We ran rev-vdW-DF2 on adsorbed CCHCCHCHCC on Ru(0001) and found that its net Bader charge on the adsorbate is -1.49 e, its work function change on adsorption (one adsorbate per 1.02 nm²) is -0.58 eV and its highest harmonic wavenumber of the adsorbate is 3031 cm-1.